First-principles data

Q: What does r²SCAN give for Cl at the O position in cubic yttria (in its lowest form at each charge) (remark: the supercell may bias an open shell's anisotropy; not checked against measurements)?
A: The lowest principal value of the force dipole tensor at defect charge q = 0 (positive when it dilates the crystal) is 8.2 eV, the median of the three elastic dipole tensor eigenvalues for the defect with charge 0 (positive when the crystal tends to expand) is 11.3 eV and the elastic dipole tensor, max. principal value (q = 0, > 0 for expansion) is 19.4 eV.

Q: What does PBEsol on rescaled r2SCAN geometries give for a freestanding (111) thin film (t = 2.38 nm) of gold (Au) in Fm-3m, No. 225 (10 atomic layers, 300 K, current along [1-21]) (remark: not checked against measurements)?
A: The Sharvin conductance per width GSh/W at a Fermi-level offset of -0.2 eV is 25.4 G₀/nm, the Sharvin conductance per width GSh/W at a Fermi-level offset of -0.1 eV is 25.7 G₀/nm, the Sharvin conductance per width GSh/W at a Fermi-level offset of +0.1 eV is 26.3 G₀/nm and the Sharvin conductance per width GSh/W at a Fermi-level offset of +0.2 eV is 26.6 G₀/nm.

Task: estimate the rev-vdW-DF2 result for Hf(HI)(NH)I* on Hf/N-terminated HfN(100) (remark: the program warned about an electronic state; some starts fell apart, so it may be short-lived).
Answer: sum of net atomic Bader charges over the adsorbate -0.62 e, work function shift on adsorption at 1 adsorbate per 1.03 nm² 1.01 eV and ω_max of the adsorbate (harmonic) 3428 cm-1

Q: What does HSE06 give for Cr on Al's site in α-Al2O3 in R-3c (charge 0, spin 3/2, about C3 symmetry, nucleus: Cr with 6 O at 1.94 to 1.99 Å, part of the defect and with the most spin) (remark: transition-metal guests' couplings missed their lab check; the orbital term is left out, and may be large)?
A: The Fermi contact hyperfine coupling of ⁵³Cr is 29.9 MHz and the ⁵³Cr dipolar hyperfine coupling A_dip (A∥ = A_iso + 2A_dip) is -0.29 MHz.

Task: estimate the r²SCAN result for interstitial O near the a-HfO2/a-In3GaZn2O8 interface (5.8 Å into the amorphous In3GaZn2O8 from interface 2, bonded to 1 O at charge +2, bonded to 1 Ga + 2 In + 1 Zn at charge -2) (remark: one site in one model; the glass itself may hold the carrier; the defect moves or rebonds away from this site; not converged with the cell's size; the same calculation in HSE06 missed its lab check).
Answer: defect level (0/-2) above EV of a-In3GaZn2O8 0.69 eV

Q: What does r2SCAN+rVV10 give for the reaction Al* + 3 F* + 3 HBr(g) → Al vacancy + AlBr3(g) + 3 HF(g) at a top Al atom (originally bonded to 4 F and 2 O) on amorphous-state AlOF (in a rebuilt form of the surface, 1.39 nm² cell) (remark: this method missed its lab check on which materials etch; one site of one small amorphous model)?
A: The overall energy of reaction per atom etched is 6.25 eV.

Q: What does transition-state theory on r2SCAN+rVV10 give for the reaction Si-H + H2 → Si-H + H2 of one molecule with one Si-H bond in amorphous hydrogenated silicon nitride (SiN:H) with 20 atomic percent hydrogen (simulation cell Si44N62H26) (at one 1.47 Å bond picked for a low product, with the attacked Si bonded to 1 H and 3 N, and the leaving H to 1 Si) (remark: not checked against measurements; the glass is a bond-switching model; other bonds change too; no tunnelling or back reaction)?
A: The log₁₀(k0/s⁻¹) at 25 °C, with the zero-point term absorbed into the prefactor k0 is 9.8, the log₁₀ k (k in s⁻¹, from the reactant complex, 400 °C) is -9.4, the log10 per-bond rate (s⁻¹, equilibrated with 1 bar of gas, 400 °C) is -11.7, the log₁₀(k0/s⁻¹) at 400 °C, with the zero-point term absorbed into the prefactor k0 is 9.7, the log₁₀ k (k in s⁻¹, from the reactant complex, 900 °C) is -1.5 and the log10 per-bond rate (s⁻¹, equilibrated with 1 bar of gas, 900 °C) is -3.8.

Task: estimate the HSE06 on r2SCAN geometries result for a hydroxyl's O at interstitial H (charge -1; with two electrons trapped on metals) in amorphous phase of InGaZnO4 (3 K/ps quench) (remark: such values missed their lab check; a learned potential made the glass; some sites may ionize in a larger cell; some sites aren't minima in HSE06; most sites include a lasting rearrangement of the glass; most sites are probably less stable than at charge +1).
Answer: site-averaged magnitude of C_Q for ¹⁷O (28 sites) 5.58 MHz, minimum magnitude of the ¹⁷O quadrupolar coupling constant C_Q over 28 sites 3.16 MHz, largest absolute ¹⁷O quadrupole coupling constant C_Q among 28 sites 7.66 MHz, 1σ dispersion in the magnitude of C_Q (e²qQ/h) for ¹⁷O over 28 sites 1.13 MHz, ¹⁷O C_Q magnitude (mean of the 3 sites with 1 Ga and 1 Zn neighbors) 6.37 MHz and ¹⁷O C_Q magnitude (mean of the 3 sites with 2 In and 1 Zn neighbors) 4.44 MHz

Task: estimate the optB88-vdW on rev-vdW-DF2 geometries result for an ordered monolayer of the silanetriol C4H12O3Si (O-H* + R-Si(OH)3 → O-Si(OH)2R* + H2O, R = butyl) on β-Si3N4(0001) surface bearing 6.0 OH and 6.0 NH per square nanometer (4 molecules per nm², 2 per cell) (remark: this kind of calculation missed its lab check; such changes were mostly too negative; the silanes aren't cross-linked).
Answer: Φ_coated − Φ_uncoated (step in E_vac at zero band bending) -1.65 eV

Task: estimate the r2SCAN+rVV10 result for a surface Si atom (bonded to 4 O, and to O of the adsorbate; 1.5 Å below the adsorbate-free surface's top heavy atom) beside intact adsorbed acetylacetone (enol) on dried amorphous SiO2 surface with strained, exposed Si and a free OH density of 1.4 nm⁻² (coverage 0.69 per nm²) (remark: one small patch, and a learned potential made the glass; the surface is metastable, as it has a lower form; at best metastable, as a reacted form is lower).
Answer: shortest Si–O bond 1.70 Å, Si-O bond length (max) 1.79 Å and distance from surface Si to the bonded O atom of the adsorbate 1.72 Å

Q: What does r2SCAN+rVV10 give for a coherent rutile TiO2/GeO2 multilayer with periodic (001) stacking (3 and 3 cation planes in turn, stress-free, space group Amm2, the ideal rutile cell's axes a ≤ b) (remark: this method missed its lab check; the cell is polar, so this may be a frozen ferroelectric's response; undoped rutile TiO2 comes out much too soft)?
A: The a-axis soft-mode frequency is 119 cm-1, the ω_soft (E ∥ b) is 119 cm-1, the soft-mode frequency along the c axis is 387 cm-1, the soft-mode fraction of the ionic dielectric constant along a is 0.20, the soft-mode dielectric strength normalised to the sum over all polar phonons (E ∥ b) is 0.20 and the soft-mode fraction of the ionic dielectric constant along c is 0.84.

Task: estimate the HSE06 result for interstitial P in YAG (YAG) in Ia-3d, No. 230.
Answer: shortest P–O separation, defect charge +5 1.53 Å, shortest P–O separation, defect charge +3 1.58 Å, shortest P–O separation, defect charge +1 1.62 Å and shortest P–O separation, defect charge -1 1.82 Å